Calculated properties

1. orthorhombic CrB: r2SCAN meta-GGA ΔH_f -0.42 eV atom⁻¹ [measured: formation enthalpy = -75.31 kJ/mol (298 K)]
2. rhombohedral YZrN2 (space group R-3m, no. 166): r2SCAN meta-GGA ΔH_f -1.97 eV atom⁻¹